Computed values

HfZrW$_{2}$N$_{4}$ (P$\bar{3}$m1, trigonal), superlattice with a 2 + 2 repeat
functional: GGA-PBE
energy of formation: -0.8 eV per atom

BaSrPt$_{2}$Al$_{2}$ (Pmm2, orthorhombic), superlattice with a 1 + 1 repeat
functional: r2SCAN meta-GGA
remark: doubtful: it includes the strain energy of another functional's geometry
energy of formation: -0.8 eV per atom

Sc$_{2}$GaN$_{3}$ (I4/mmm, tetragonal)
functional: SCAN
remark: doubtful: it includes the strain energy of another functional's geometry
energy of formation: -1.5 eV per atom

smithsonite (ZnCO$_{3}$) (R$\bar{3}$c, rhombohedral)
functional: SevenNet-l3i5+D3(BJ) (machine-learned potential)
energy of formation: -1.5 eV per atom
experiment: formation enthalpy -194.2 kcal/mol (precipitated)